Calculated properties

| Formula | Space group | System | Theory | Remark | Result |
|---|---|---|---|---|---|
| magnesium oxide | Fm-3m, No. 225 | hydrogen interstitial, total magnetic moment 0 μB for q = +1 and 1 μB for q = 0 | DD-r2SCAN | one charge is never the lowest (negative U) | mass-weighted lattice relaxation ΔQ between the +1 and 0 charge states 2.28 amu^½ Å; peak atomic displacement for the +1/0 charge-state pair 0.88 Å |
| InGaZnO4 | P2/m | Al on Ga's site next to a vacancy of Zn, with its cations ordered, net spin 0 μB at charge 0 and 1 μB at charge -1, in a metastable form at charge 0 | HSE06 | one charge is never the lowest (negative U); may be a broken-symmetry spin state; such energies were too low in their lab check | classical (Franck-Condon) emission energy for radiative electron capture at charge 0 1.06 eV; optical ionization energy (vertical) for electron detrapping from charge -1 2.93 eV; vertical emission energy for recombination of a valence band hole with the defect in charge state -1 0.09 eV; vertical photoionization energy for hole emission from charge state 0 1.96 eV |
| a-InGaZnO (In:Ga:Zn = 2:1:2) | - | Ga atom (bonded to 4 O; to 5 O without the defect; 3.35 Å from the defect) at an O vacancy with one H 3.2 Å away (charge -1; as H on metal; the missing O was bonded to 1 In, 1 Ga and 2 Zn; the metals nearest to the vacant site are Ga at 1.5 Å, In at 1.9 Å, Zn at 2.2 Å, In at 3.0 Å and In at 3.6 Å) | r2SCAN | not checked against measurements; a learned potential made the glass; metals trap two of the electrons, and in HSE06 such forms are almost never as stable as charge +1; without the cell's charged background, about 0.2 eV higher per unit of positive charge; with the core hole its sign may differ | initial-state Ga 1s core-level shift (CLS) from the mean Ga binding energy in the defect-free film 0.35 eV; Ga 1s binding energy shift without final-state effects, relative to the same atom in the absence of the defect 0.09 eV |
| hydroxylated monoclinic ZrO2(-111), with 4.5 bridging OH per nm² | - | C atom (bonded to 3 H and Ga; C-Ga 2.00 Å; one of 2 alike) of intact adsorbed GaMe3, coverage 0.75 per nm² | r2SCAN ΔSCF on r2SCAN+rVV10 geometries | its lab check passed, but had no case like this; a bond of the surface opens | C 1s binding energy (referenced to the vacuum level of the adsorbate-free surface, calibrated to one measured line) 287.84 eV |
| zinc-blende gallium phosphide | F-43m, No. 216 | zinc-for-gallium substitution complexed with the hydrogen interstitial, ground-state structure at each charge state q | HSE06 | it may have changed its form; not checked against measurements | strain-induced change in formation energy of the defect in charge state 0, most favourable orientation, (001) biaxial strain of -2% 96 meV |
| free-standing (100) slab of tetragonal (P42/nmc) Hf0.5Zr0.5O2 with 8 cation layers | - | indexed with a = 3.6 Å, b = 3.6 Å, c = 5.2 Å, alternating Hf/Zr layers, coverage of 1 NH3 per 37 Å² surface cell on each side | r2SCAN+rVV10 | not checked against measurements | bulk energy difference ΔE, parent phase minus monoclinic (P21/c) phase 94.5 meV per cation |
| substitutional NO on the S site in freestanding single-layer 1T-HfS2 | - | - | dielectric-dependent range-separated hybrid r2SCAN | such values missed their lab check | (-1/0) acceptor level above the valence band 1.03 eV; (-1/0) acceptor level below the conduction band 2.02 eV; ε(0/-1) vs. vacuum -6.46 eV |
| a single W adatom at a B step (with a triangular microfacet) of Os(0001) | - | - | transition-state theory on r2SCAN+rVV10 | this method missed its lab check on barriers | adatom jump rate per path on the terrace at 25 °C 0.33 s⁻¹; adatom jump rate per path on the terrace at 100 °C 130 s⁻¹; adatom jump rate per path on the terrace at 250 °C 120000 s⁻¹; adatom jump rate per path on the terrace at 400 °C 5e+06 s⁻¹ |
| cubic SiC (3C, F-43m) with 6.25% of the carbon atoms replaced by magnesium (3.0×10²¹ cm⁻³) | - | periodic doping, neutral charge state, lattice vectors held at pristine r2SCAN values, 3m symmetry at the dopant, SOC off | LAK on r2SCAN geometries | not checked against measurements; another form is close in energy, and other methods may prefer it; one dopant per cell can't show mixed charge states | free carriers per dopant in the host bands 0.00 |
| Ga2O3 in the amorphous phase | - | Ga atom (with a share of the trapped electrons; neighbours O at 1.87, 1.90 and 1.97 Å; nearest metal Ga at 2.49 Å; 1.63 Å from the defect) at an O vacancy (charge 0; the missing O was bonded to 2 Ga; nearest metals Ga at 1.4 Å, Ga at 1.6 Å, Ga at 2.7 Å, Ga at 3.6 Å and Ga at 3.6 Å) | HSE06 ΔSCF on r2SCAN geometries | not checked against measurements; a learned potential made the glass | core-electron binding energy shift ΔCEBE of Ga 2p from the Ga mean in the defect-free film -0.33 eV |
| the aqueous equilibrium [Mn(C3H2O4)(H2O)4] + H2O ⇌ [Mn(C3H2O4)(OH)(H2O)4]⁻ + H⁺ | - | ligand, in any protonation state: malonate | ωB97M-V/SMD//B3LYP-D4 with 12 explicit outer waters | this method missed its lab check; the method's mean absolute error on like measurements is 1.6 log units | dissociation constant (pKa, 25 °C) 11.3; ΔrG° at 25 °C 64.5 kJ mol⁻¹ |
| amorphous Si3N4 substrate covered with NH2 at 4.3 per nm² and NH at 4.3 per nm² | - | etch step (*N)SiF3 + HF(g) + HF(g) → *NH + HF(g) + SiF4(g) (HF breaking the last Si-N back bond, with a second HF as the proton's relay; once the site has reacted with 2 HF), four-coordinate Si site, Si-F = 1.57/1.58/1.59 Å and Si-N = 1.68 Å in the initial state, 1.68 Å bond dissociates, 1.16 nm² periodic cell | r2SCAN+rVV10 | this method missed its lab check on barriers; a barrierless path may exist; a higher saddle may lie on the way; its edge-sharing tetrahedra may be unusually reactive; one patch of a glass that a learned potential made; one site of one small amorphous model; the reference surface relaxed to a lower form; the saddle covers only a later part of the step; the surface is metastable, as it has a lower form | transition-state energy minus the sum of the isolated reactant energies -0.73 eV |
| zinc-blende indium phosphide | - | carbon-for-indium substitution, defect charge -1, C in a relaxed off-site position, scattering by free carriers excluded, 1e20 defects per cm³ | PBEsol (partly with r2SCAN force constants) + T-matrix and Boltzmann transport | the same calculation in r2SCAN missed its lab check on dopants that give free carriers; rough, as its electronic state depends on the k-points; the force constants are rough | average defect scattering rate of 0.5 THz phonons from mass contrast alone 0.045 ns⁻¹; average defect scattering rate of 1 THz phonons from mass contrast alone 0.80 ns⁻¹; average defect scattering rate of 1.5 THz phonons from mass contrast alone 5.5 ns⁻¹; average defect scattering rate of 2 THz phonons from mass contrast alone 27 ns⁻¹; average defect scattering rate of 3 THz phonons from mass contrast alone 210 ns⁻¹ |
| CH3CH2I* dissociation to CH3CHI* + H* on CH2CHCH2/Rh(111) with 3.0 CH2CHCH2 species/nm² | - | surface cell area 1.01 nm² | harmonic transition-state theory on optB88-vdW//rev-vdW-DF2 | the same calculation in rev-vdW-DF2 missed its lab check on clean surfaces' barriers; the barrier may be too high, as the path starts above the reactants' lowest state | lg(k_fwd/s⁻¹) at 200 °C 2.1; lg(k_fwd/s⁻¹) at 300 °C 3.9; lg(k_fwd/s⁻¹) at 400 °C 5.1 |
| gas-phase reaction Ru(C2H5)Cp(CO)2 + Si(CH3)(OSiH3)3 → Ru(CH3)Cp(CO)2 + Si(OSiH3)3(CH2CH3) | - | second reactant: a molecular model of a methyl; surface modeled: a low-k organosilicate | ωB97M-V//ωB97X-D3(BJ) | - | Eckart κ(T) for the highest transition state at T = 100 °C 1; Eckart κ(T) for the highest transition state at T = 200 °C 1; Eckart κ(T) for the highest transition state at T = 300 °C 1; Eckart κ(T) for the highest transition state at T = 400 °C 1 |
| silanol-terminated SiO2 (α-cristobalite, (101) face) with 4.9 single ≡Si–OH sites per nm² | - | C atom (in a molecule with no bond to the surface; bonded to 3 H and N) of intact adsorbed MeNH2, coverage = 0.61/nm2 | r2SCAN ΔSCF on r2SCAN+rVV10 geometries | its lab check passed, but had no case like this | C 1s binding energy (referenced to the vacuum level of the adsorbate-free surface, calibrated to one measured line) 291.58 eV |
| Sc-doped monoclinic HfO2 (P21/c) with Sc on 6.25% of cation sites and charge-compensating vacancies on 1.56% of O sites | - | lattice-matched to the polar phase's (001) plane under -2% biaxial strain, own minimum-energy orientation, cation disorder from a single Hf30Sc2O63 SQS | r2SCAN | not checked against measurements | energy relative to the polar orthorhombic Pca2_1 film -49.7 meV per formula unit |
| bare a-Al2O3 surface | - | surface Al atom (bonded to 4 O, and to F of the adsorbate; 1.1 Å below the adsorbate-free surface's top heavy atom) beside reacted WF6 (split into F5W (on Al and O) and F (on Al)), coverage = 0.90/nm2 | PBEsol ΔSCF on r2SCAN+rVV10 geometries | its lab check passed, but had no case like this; one small patch, and a learned potential made the glass; its calibration, in a metal, may not carry over; other products may be lower | Al 2p3/2 binding energy (referenced to the vacuum level of the adsorbate-free surface, calibrated to one measured line) 80.23 eV |
| 4H-SiC(0001), with one H on each top Si atom | - | etch step (*C)3Si• + SF6(g) → (*C)3SiF + SF5(g) (the dangling bond taking F from SF6), 0.98 nm² cell | r2SCAN+rVV10 | on the hexagonally stacked one of this polytype's two terraces | Si–F distance of the newly created bond at the product geometry 1.61 Å |
| interstitially incorporated Hf in amorphous W4N | - | relaxed from the largest voids, site-averaged | PBEsol on r2SCAN geometries | not checked against measurements; a learned potential made the glass; the glass settled further at some sites | incorporation energy with respect to bulk Hf -0.30 eV |
| anatase (titanium dioxide) | - | nitrogen-for-oxygen substitution complexed with a nitrogen-for-oxygen substitution, charge +1, spin 1/2, about Cs symmetry, nucleus: Ti with 4 O at 1.88 to 1.93 Å and 2 N at 1.93 to 2.09 Å, 2.09 Å from the atom with the most spin | r2SCAN on HSE06 geometries | this charge is never the stable one | net spin within the atom's Voronoi cell 0.035 electrons |
| B at the coincidence interface of Rh(111) with Ti(0001) | - | one solute atom per 1.00 nm², matched at 16:13 surface cells, rotated by 13.9°, Ti strained by 1.6% and 1.6% | RPBE | not checked against measurements; an idealized interface, with no sites tried inside the Ti; a lower structure may exist | solute trapping energy at the most stable trap site relative to an interstitial site in bulk Rh, negative if trapped -0.21 eV |
| N at an interstitial site near the interface between (001)-oriented silicon and its SiO2 overlayer in model 2 | - | d = 1.3 Å into Si from interface 1, 3-fold Si coordination for q = +1, 3-fold for q = -1 | r2SCAN | one site in one model; shallow levels aren't counted; includes a wider rearrangement of the stack; the defect moves or rebonds away from this site | equilibrium trap charge state with EF at Ev of Si 1 e; q at EF = E_CBM of Si -1 e |
| monoclinic hafnium oxide | P2_1/c, No. 14 | magnesium-for-hafnium substitution complexed with a scandium-for-hafnium substitution, q = -1 | r2SCAN | - | q_Bader(O) for one atom 3.0 Å from the defect center (higher of 2 distinct values at this distance) -1.31 e; partial charge q from Bader analysis of one O atom 3.1 Å away from the defect center, the lower in signed value of 2 types there -1.35 e; q_Bader(O) for one atom 3.1 Å from the defect center (higher of 2 distinct values at this distance) -0.77 e; Bader effective charge of an individual O atom at a distance of 3.2 Å from the defect center -1.32 e; Bader effective charge of an individual O atom at a distance of 3.8 Å from the defect center -1.35 e; Bader effective charge of an individual O atom at a distance of 3.9 Å from the defect center -1.37 e |